crystal  symmetry  system  theory  result
dimolybdenum nitride  Pmmn, no. 59  -  DFT-r2SCAN  resistivity at 300 K (a) 14 μΩ cm; resistivity at 300 K (b) 36 μΩ cm; resistivity at 300 K (c) 53 μΩ cm
perovskite caesium calcium hydride  -  temperature: 300 K  DFT-r2SCAN  median free path (heat carriers) 27 nm; median speed (heat carriers) 2.5 km/s; median lifetime (heat carriers) 9.7 ps